Simulation summary

Q: What does DFT (r2SCAN) give for the 10 O atoms (those within 4 Å of the defect) at interstitial H (charge -1; as H on metal; nearest metals Zn at 1.6 Å, Zn at 1.7 Å, Zn at 2.9 Å, Zn at 3.1 Å and Ga at 3.2 Å) in a-GaZnO (Ga:Zn = 1:2) (remark: not checked against measurements; a learned potential made the glass; usually not the lowest form at this charge; without the cell's charged background, about 0.2 eV higher per unit of positive charge)?
A: The mean O 1s binding energy shift in the initial-state approximation, relative to the same atoms without the defect is -0.19 eV.